DFT results

ωB97X-D3(BJ) run on gas-phase ligand exchange Ti(N(CH3)2)2Cl2 + SiH3N(CH3)2 → Ti(N(CH3)2)3Cl + SiH3Cl finished: Ti-Cl distance (reacting bond in the first reactant) = 2.23 Å, Ti-Cl Mayer bond order (reacting bond in the first reactant) = 1.03, Hirshfeld charge on the Ti in the first reactant = 0.45 e, Si-N distance (reacting bond in the second reactant) = 1.72 Å, Si-N Mayer bond order (reacting bond in the second reactant) = 1.11, Hirshfeld charge on the Si in the second reactant = 0.34 e
ωB97X-D3(BJ) run on reactant-side complex (gas-phase protolysis, Ti(CH3O)Cl3 + CH3OH → Ti(CH3O)2Cl2 + HCl), total electron spin 0 finished: Ti-Cl distance (bond that the reaction breaks) = 2.26 Å, Ti-Cl Mayer bond order (bond that the reaction breaks) = 0.94, H-O distance (bond that the reaction breaks) = 0.97 Å, H-O Mayer bond order (bond that the reaction breaks) = 0.94, Ti-O distance (bond that the reaction forms) = 2.22 Å, Ti-O Mayer bond order (bond that the reaction forms) = 0.32
ωB97X-D3(BJ) run on reactant-side complex (gas-phase ligand exchange, TiHCl3 + AlH3 → TiH2Cl2 + AlH2Cl), total electron spin 0 finished: Ti-Cl distance (bond that the reaction breaks) = 2.19 Å, Ti-Cl Mayer bond order (bond that the reaction breaks) = 1.18, Al-H distance (bond that the reaction breaks) = 1.66 Å, Al-H Mayer bond order (bond that the reaction breaks) = 0.59, Ti-H distance (bond that the reaction forms) = 1.93 Å, Ti-H Mayer bond order (bond that the reaction forms) = 0.36